PBEsol on r2SCAN+rVV10 geometries predicts that a free-standing (100) film of 6 cation layers cut from polar orthorhombic (Pca21) Hf0.5Zr0.5O2 (polar axis c, Hf and Zr in alternate planes, with 2 NH3 taken up on each face per 26 Å² cell) (remark: not checked against measurements; sensitive to the arrangement of H) has a vacuum level at the polarization's positive face minus that at its negative face of -0.64 eV.
PBEsol on r2SCAN+rVV10 geometries predicts that a slab model of the orthorhombic Pca21 HfO₂ (011) surface (free-standing, 8 cation layers) (P ∥ c, 1 HF(ads) per face, 37 Å² cell) (remark: not checked against measurements; it may have no barrier to the lower form; sensitive to the arrangement of H; only metastable) has a vacuum level at the polarization's positive face minus that at its negative face of -2.07 eV.
PBEsol on r2SCAN+rVV10 geometries gives a free-standing (101) film of 8 cation layers cut from polar orthorhombic (Pca21) ZrO2 (polar axis c, with 1 × (Cl⁻ added on the positive face and H⁺ added on the negative face) per 37 Å² cell) (remark: not checked against measurements; sensitive to the arrangement of H) a vacuum level at the polarization's positive face minus that at its negative face of 1.08 eV.